Calculations on rhombohedral TaSiC₂ [R3m, no. 160] with DFT (PBEsol) yield a near-Fermi-level density of states (DOS, window half-width ≈ 0.4 eV) of 0.339 states/eV per atom.
With DFT (PBE), we obtain for the neutral Vac_Hf defect in monoclinic hafnium zirconium oxide HfZrO₄ [P2₁/m, no. 11] (24-atom host supercell) a net μ_spin per cell of 0.000 μB and a maximum atom-resolved spin moment of 0.000 μB.
Calculations on a 2D form of gallium telluride GaTe with HSE06 hybrid DFT yield a VBM depth below vacuum of 5.65 eV.
With PBE+D3(BJ), we obtain for a 2D form of orthorhombic lanthanum yttrium telluride LaYTe₆ [Amm2, no. 38] (2-layer) a cleavage energy Ecl of 0.40 J/m2.